Computed values

DFT (r2SCAN) predicts that a neutral Sc-on-Rh antisite in ScRhNi4 (space group F-43m, no. 216) (24-atom supercell) has a DOS near EF (about ±0.4 eV) of 1.020 states/eV per atom, a DOS spin polarization near EF of -42.77 %, a total magnetic moment per cell of 7.457 μ_B and a maximum local spin moment of 0.532 μ_B.
DFT (PBEsol) gives Hf5MoN6 (space group P-6m2, no. 187) a DOS near EF (about ±0.4 eV) of 0.388 states/eV per atom.
vdW-DF-C09 gives a neutral interstitial Li atom in lutetium(III) fluoride (space group Pm-3m, no. 221) (32-site supercell, μ_Lu at the Lu-rich limit) (remark: doubtful: it includes the strain energy of another functional's geometry) a formation energy E_f of 0.77 eV.
PET-OMAD-S+D3(BJ) (machine-learned potential) predicts that InSnTe (space group R-3m, no. 166) has an isotropic shear modulus μ (Hill approximation) of 14.29 GPa, an E_VRH of 37.49 GPa, an elastic stiffness coefficient c11 of 53.66 GPa, an elastic stiffness coefficient c12 of 23.77 GPa, an elastic stiffness coefficient c13 of 21.88 GPa and an elastic stiffness coefficient c33 of 55.90 GPa.